Calculated properties

When Ga4PAs2Sb (I-4) is calculated with HSE (remark: without LO-TO splitting), the maximum zone-center phonon frequency (no LO-TO splitting) is 341 cm^-1. When BaSnF6 (Fm-3m) (-0.8% biaxial strain in the (001) plane) is calculated with PET-MAD-S 1.6 (machine-learned potential), the ΔE vs. the undeformed cell is 1.026 meV/atom and the half-trace of the in-plane stress tensor (compression negative) is -0.891 GPa.